MgCdAl4O8 [F-43m]
functional: DFT-HSE06
remark: doubtful: it includes the strain energy of another functional's geometry
energy of mixing from CdAl2O4 and MgAl2O4 in the Fd-3m structure: 16.40 meV/atom